Simulation summary

HCOOH on Ir(211) | rev-vdW-DF2 | shortest bond from adsorbate O to surface Ir: 2.12 Å | longest O-C bond length within the adsorbate: 1.30 Å | C-H bond length within the adsorbate: 1.10 Å | O-H bond length within the adsorbate: 1.02 Å